cubic gallium arsenide (F-43m, #216), magnesium on the gallium sublattice at the Ga-core 90° Shockley partial dislocation, Burgers vector 1/6⟨112⟩, line along ⟨110⟩, glide plane (111), core structure: glide set, with the double-period reconstruction, one defect per 16.0 Å of line | r²SCAN (remark: not checked against measurements; includes the potential of a charged line, which depends on the cell) | charge transition level ε(+1/-1) at the dislocation core, relative to the bulk VBM 0.48 eV
cubic silicon (Fd-3m, #227), W interstitial at the interstitial-type Frank partial dislocation, Burgers vector 1/3⟨111⟩, line along ⟨110⟩, fault plane (111), core structure: 5/7 ring, with every atom fourfold, one defect per 15.4 Å of line | r²SCAN (remark: not checked against measurements) | (+1/0) transition level above the bulk valence band maximum for the defect in bulk material 0.12 eV